Calculated properties

formula; symmetry; system; functional; remark; result
amorphous HfO2 with 6.7 OH per nm²; -; "HfCl4 adsorbed on a full inhibitor layer of acetic acid (bound by AcOH + OH* → C2H3O2* + H2O; 6.7 per nm²), less one molecule per cell,, 1.19 nm² cell, gas at 10 Pa"; transition-state theory on r2SCAN+rVV10; "not checked against measurements; one patch of a glass that a learned potential made; with estimated vibrations"; log10(equilibrium coverage) of the molecularly adsorbed species at 250 °C, as a fraction of sites and with reactions neglected 0.0
Ti(HCl)(NH)Cl(ads) → Ti(NH)Cl(ads) + HCl(ads) on mixed-terminated (N/Ti) TiN(100); -; -; harmonic transition-state theory on optB88-vdW//rev-vdW-DF2; "the same calculation in rev-vdW-DF2 missed its lab check on barriers; freeing the products takes more than this barrier; a reactant or product has no intact minimum"; "log₁₀ of the forward rate constant k_f (s⁻¹) at 200 °C 12.2; log₁₀ of the forward rate constant k_f (s⁻¹) at 300 °C 12.2; log₁₀ of the forward rate constant k_f (s⁻¹) at 400 °C 12.3"
reaction Al(CH3)* + H* → Al* + CH4* on Al-terminated θ-CuAl2(001); -; -; RPBE//rev-vdW-DF2; this method puts whole depositions too far uphill; reaction energy for separately adsorbed reactants and products -0.51 eV
Si0.5Ge0.5(100)-(2×1), with one H on each dimer atom; -; etch step (*Ge)2(*GeH)Si(OH) + H2O(g) + H2O(g) → (*Ge)(*GeH)Si(OH)2 + *GeH + H2O(g) (H2O breaking the Si-Ge back bond, with a second H2O as the proton's relay), at the Si that starts bonded to O at 1.66, Ge at 2.39, Ge at 2.39 and Ge at 2.46 Å, whose 2.39 Å bond breaks, 1.22 nm² cell; r2SCAN+rVV10; "its k-points omit Γ, so the gap may be too wide; one random arrangement of the alloy"; vacuum-aligned lowest unoccupied level of the product slab, free of gaseous products -3.20 eV
pristine molybdenum (110) substrate; -; C atom (bonded to H and 2 C, and to Mo of the surface) of intact adsorbed acetylacetone (enol), areal coverage of 0.89 per square nanometer; PBEsol ΔSCF on r2SCAN+rVV10 geometries; not checked against measurements; core-level C 1s binding-energy shift (relative to C bonded to H and 2 C in gaseous Hacac, after adding the adsorbate-free surface's work function) -1.22 eV
Al(C2H5)3Cl(ads) → Al(C2H5)2Cl(ads) + C2H5(ads) on mixed-terminated (Al/Ni) NiAl(110); -; -; harmonic transition-state theory on r2SCAN+rVV10//rev-vdW-DF2; the same calculation in rev-vdW-DF2 missed its lab check on barriers; "log₁₀ of the forward rate constant k_f (s⁻¹) at 200 °C 8.2; log₁₀ of the forward rate constant k_f (s⁻¹) at 300 °C 9.1; log₁₀ of the forward rate constant k_f (s⁻¹) at 400 °C 9.8; log10 k_b (s⁻¹ per site, unit coverages) at 300 °C 4.3"
hexagonal GaP; No. 186; slip by [0001] on (10-10), d = 2.22 Å between the atomic planes on either side of the cut; r²SCAN; not checked against measurements; "γ_us (normal relaxation only) 1848 mJ/m²; fractional slip displacement at the energy maximum, relaxed only along the plane normal 0.27; peak restoring shear stress from the GSFE curve, normal-only relaxation 15.53 GPa"
InGaZnO4 in a low-density amorphous state at 5.53 g/cm³; -; "In atom (bonded to 6 O; 3.59 Å from the defect) at an O vacancy holding one H (charge -1; as H on metal; the missing O was bonded to 3 In and 1 Ga; nearest metals Zn at 1.4 Å, In at 1.8 Å, In at 2.3 Å, Ga at 3.0 Å and Ga at 3.5 Å)"; r²SCAN; "not checked against measurements; a learned potential made the glass; metals trap two of the electrons, and in HSE06 such forms are almost never as stable as charge +1; includes a lasting rearrangement of the glass; without the cell's charged background, about 0.2 eV higher per unit of positive charge; with the core hole its sign may differ"; "In 1s BE shift (initial state only) vs. mean In BE of the defect-free film -0.27 eV; initial-state In 1s core-level binding energy shift relative to the same atom in the defect-free structure -0.03 eV"
Al; Fm-3m; cleavage on the (311) plane, cut between atomic planes 1.20 Å apart; r²SCAN; -; "unrelaxed separation energy at an opening displacement of 1.4 Å 1.562 J/m^2; unrelaxed separation energy at an opening displacement of 1.9 Å 1.870 J/m^2; unrelaxed separation energy at an opening displacement of 2.6 Å 2.104 J/m^2; unrelaxed separation energy at an opening displacement of 3.6 Å 2.246 J/m^2; rigid separation energy in the large-separation limit 2.303 J/m^2"
amorphous In-Ga-Zn oxide (In:Ga:Zn = 3:1:2); -; "In atom (neighbours O at 2.03, 2.08, 2.16, 2.19 and 2.21 Å; nearest metal Zn at 3.13 Å; 2.21 Å from the defect) at an O vacancy (charge +1; the missing O was bonded to 2 In, 1 Ga and 1 Zn; nearest metals Ga at 1.8 Å, In at 2.2 Å, In at 2.6 Å, Zn at 2.7 Å and Ga at 3.7 Å)"; LAK on r2SCAN geometries; "a learned potential made the glass; it may ionize in a larger cell; this form is never the stable one in HSE06"; "N_s↑ − N_s↓ in the atom's PAW sphere 0.001 electrons; p-orbital spin population in the atom's PAW sphere 0.001 electrons; d-projected spin population within the atomic PAW sphere 0.005 electrons"
ZrO2; Pca21; La on Zr's site; HSE; not checked against measurements; "highest thermodynamically stable charge state 1 e; lowest stable net charge -1 e"
dissociative electron ionisation of isolated B(NH2) (products: B, NH2⁺, 2 e⁻); -; -; r2SCAN-D4//ωB97X-D3(BJ); not checked against measurements; thermochemical threshold at 0 K 16.51 eV